DFT results

[DFT (r2SCAN)] rhombohedral Ca₄ScNb₃N₈ [R3̄m, No. 166]: electronic DOS at the Fermi energy = 0.22 per eV per atom
[DFT (r2SCAN)] monoclinic Sc₄Ni₂Sn₅ [P2/m, No. 10]: Sn 5p PDOS per atom integrated over occupied states = 2.8, centre of gravity of the occupied Sn 5p states with respect to the Fermi energy = -3.24 eV
[DFT (r2SCAN)] tetragonal La₂Au₄Ge₃Bi [P4̄m2, No. 115]: electronic DOS at the Fermi energy = 0.34 per eV per atom
[DFT (r2SCAN)] tetragonal Y₄HfPd₁₅ [P4/mmm, No. 123]: ρλ product along the least favorable axis = 24.4 ×10⁻¹⁶ Ω m²
[DFT (r2SCAN)] monoclinic CsSb₂F₇ [C2/c, No. 15]: energy above hull (E_hull) = 0.0 meV per atom, energy of cohesion = 3.85 eV/atom, ρ = 4.62 g/cc, formation energy E_f calculated with spin–orbit coupling (SOC) = -2.651 eV/atom
[DFT (r2SCAN)] tetragonal Ag₅SeF₄ [I4/m, No. 87]: average Bader volume of Ag = 17.7 Å3, average Bader volume of Se = 21.4 Å3, average Bader volume of F = 12.0 Å3
[DFT (r2SCAN)] monoclinic La₄NiIn [C2/c, No. 15]: imaginary dielectric function ε2 (interband only) at 0.5 eV = 85, imaginary dielectric function ε2 (interband only) at 0.75 eV = 60, imaginary dielectric function ε2 (interband only) at 1 eV = 50, imaginary dielectric function ε2 (interband only) at 1.25 eV = 40, imaginary dielectric function ε2 (interband only) at 1.5 eV = 28, imaginary dielectric function ε2 (interband only) at 2 eV = 20
[r2SCAN+U] monoclinic KCaCrO₄ [P2₁/m, No. 11]: electron effective mass mn* (density of states) = 3.0 m0, effective density of states in the conduction band at 300 K = 1.3e+20 cm^-3, splitting between the lowest CB and the next like-spin CB = 0.17 eV, energy separation to the opposite-spin conduction band minimum = 0.81 eV, effective hole mass = 11 m0, density-of-states mass md* for holes = 8.1 m0